- Ru2CoPtSi8 (R-3m): DFT (PBEsol) density of states within about 0.4 eV of the Fermi energy 0.409 states/eV per atom
- TaVN2 (P-6, hexagonal): WC (remark: doubtful) density of states within about 0.4 eV of the Fermi energy 0.237 states/eV per atom
- NbAlBi (Cc, monoclinic), fixed NbGaBi cell: DFT-LDA density of states within about 0.4 eV of the Fermi energy 0.606 states/eV per atom
- LuVIn (Fmm2, orthorhombic), (010) plane strained biaxially by -0.75%: DFT (PBEsol) density of states within about 0.4 eV of the Fermi energy 0.701 states/eV per atom, largest single-site spin moment (m_max) 2.050 μ_B, strain energy Es 1.172 meV atom⁻¹, ⟨σ∥⟩ (tension positive) -1.309 GPa
- Nb4AlC3 MAX phase: r2SCAN meta-GGA density of states within about 0.4 eV of the Fermi energy 0.290 states/eV per atom
- Au8WSSe6 (P3m1, trigonal): DFT-LDA density of states within about 0.4 eV of the Fermi energy 0.719 states/eV per atom
- SiNb2N3 (P-3m1), -2.4% biaxial strain in the (0001) plane: DFT (PBEsol) density of states within about 0.4 eV of the Fermi energy 0.303 states/eV per atom
- ordered Ta0.5Nb0.5WS4 (P1, triclinic): r2SCAN+D3(BJ) (remark: doubtful: the average over energy may be far from the value at the Fermi level itself, and can even change the other way) density of states within about 0.4 eV of the Fermi energy 0.373 states/eV per atom